DFT results

1. θ-CuAl2 with Sn substituted on Al sites at the (112)[1-10] symmetric tilt grain boundary, Al substitutional site, 1.1 Å off the boundary plane, 1 solute/0.83 nm²: DFT-r2SCAN (remark: not checked against measurements) impurity segregation energy with respect to a substitutional lattice site in bulk CuAl2 (negative if bound) 0.13 eV
2. B2H6 adsorbed on Si(111), with one Cl on each top Si atom, coverage 0.87 per nm², intact: RPBE-D3//r2SCAN+rVV10 (remark: not checked against measurements) energy of adsorption, negative when adsorption is favorable -0.18 eV
3. Bi atom inserted into amorphous Ta75Si25, inserted into the largest voids, then relaxed, average over sites: DFT-r2SCAN (remark: a learned potential made the glass) q_Bader(Bi) at the energy minimum -0.82 e, volume enclosed by the zero-flux surfaces around Bi at its equilibrium site 23.0 Å³, m_Bi at the local minimum 0 Bohr magnetons, nearest-neighbour distance from Bi at its equilibrium position 2.72 angstrom
4. ZnSe:Cl (F-43m, N_Cl = 6.9×10²⁰ cm⁻³, 3.12% of Se sites), neutral dopants on a regular lattice, r2SCAN cell of the dopant-free crystal, SOC off: HSE06 on r2SCAN geometries (remark: not checked against measurements; the sampled k-points may miss some valleys) Fermi level position above the CBM 1.175 eV
5. amorphous 2:3:1 indium-gallium-zinc oxide, O atom (bonded to 2 In and 1 Ga at 1.81 to 2.13 Å), pristine structure from quench run 6: r2SCAN with semicore states (remark: such values missed their lab check; a learned potential made the glass) C_Q(¹⁷O) 5.25 MHz
6. bare α-quartz SiO2(0001) with a siloxane-bridged termination, one impact of a neutral 50 eV Ar atom, impacting along the normal, in-plane distances 1.66 Å from the uppermost O and 1.59 Å from an O 0.2 Å below the top, at 0 K, when the force on the projectile peaks: r2SCAN molecular dynamics (remark: one trajectory, not a mean) force acting on the projectile 26.9 eV/Å, separation between the projectile and its nearest O neighbour 1.64 angstrom, depth of the projectile relative to the highest host atom (positive below, negative above) 2.87 angstrom
7. gas-phase reaction MoCp2 + B(OH)(OSiH3)2 → MoH(OB(OSiH3)2)Cp2, second reactant: a molecular model of boron's hydroxyl; surface modeled: silica: transition-state theory with Eckart tunneling on PBE0-D3(BJ)//ωB97X-D3(BJ) (remark: not checked against measurements; needs a change of spin, so may be far slower; another path, which needs no crossing of spins, may set the rate) log10 of the high-pressure-limit rate constant (cm³ molecule⁻¹ s⁻¹) for the singlet pathway at 100 °C -21.7, log10 of the high-pressure-limit rate constant (cm³ molecule⁻¹ s⁻¹) for the singlet pathway at 200 °C -20.6, log10 of the high-pressure-limit rate constant (cm³ molecule⁻¹ s⁻¹) for the singlet pathway at 300 °C -19.9, log10 of the high-pressure-limit rate constant (cm³ molecule⁻¹ s⁻¹) for the singlet pathway at 400 °C -19.3
8. Mo1 Si2 (I4/mmm, #139), cleavage through a sheet of Zr on Mo sites in the (001) plane, C11b-type structure, Zr coverage 2.44 nm⁻² (1 per 4 in-plane primitive cells), neutral supercell, cut across a 1.33 Å interplanar gap, both faces Si-terminated: r2SCAN+rVV10 on r2SCAN geometries (remark: not checked against measurements) change in relaxed ideal work of fracture per Zr atom (energy at the new surface minus that in the bulk, negative if embrittling) -1.81 eV, relative shift of the relaxed separation work from the pure-crystal value -12.9 %, relaxed W_sep (total for the two surfaces) 4.77 J/m²
9. Ti5Si3 (P63/mcm), Be on Ti's site, the lowest of the inequivalent sites, rich limits set by the pure elements or spontaneous vacancies, ignoring other compounds: RPBE on r2SCAN geometries (remark: not checked against measurements) defect formation energy of dissolved Be, Ti-rich chemical potentials, bulk Be reference 1.71 eV, defect formation energy of dissolved Be, Si-rich chemical potentials, bulk Be reference 0.50 eV
10. HfS2(P-3m1):Nb_Hf 11.1%, 1.7×10²¹ cm⁻³, non-SOC calculation, bulk layered phase, ordered array of charge-neutral dopants, undoped lattice constants from r2SCAN+rVV10: LAK on r2SCAN+rVV10 geometries (remark: not checked against measurements; its carriers are neither clearly free nor bound; the conduction band edge is ill-defined) doping-induced shift of the lowest sublevel of the split conduction band edge (majority spin) -0.708 eV, spectral weight of the lowest-energy component of the split conduction band edge E_c for majority-spin electrons 44 %, doping-induced shift of the second-lowest sublevel of the split conduction band edge (majority spin) -0.093 eV, spectral weight of the second-lowest component of the split conduction band edge, spin majority 12 %, energy shift with doping of the third-lowest level split from the conduction band edge (majority spin) 0.317 eV, SW of the third-lowest conduction-band-edge sublevel, majority spin 41 %
11. reaction Si3H8* → SiH3SiH2* + SiH3* on Si-terminated CoSi2(111) precovered with 2.7 Me-amd per nm², 1.49 nm² cell, Me-amd: N,N'-dimethylacetamidinate: harmonic transition-state theory on r2SCAN+rVV10//rev-vdW-DF2 (remark: the same calculation in rev-vdW-DF2 missed its lab check on clean surfaces' barriers; the layer rearranges into a higher form than its reference, and a lower one may exist; the layer has a lower arrangement that the search missed; the barrier may be too high, as the path starts above the reactants' lowest state) log10 of the reverse reaction rate per site in s⁻¹ at unit coverages and 300 °C -7.1
12. periodic (110) heterostructure of alternating SrTiO3 and CaTiO3 perovskite layers, 3 and 1 cation planes in turn, stress-free, space group Pnc2, pseudocubic axes a ≤ b: DFT (LDA) (remark: not checked against measurements; the cell is polar, so this may be a frozen ferroelectric's response; omits the quantum motion that keeps real SrTiO3 non-polar) formal-charge ionic polarization 14.1 μC/cm2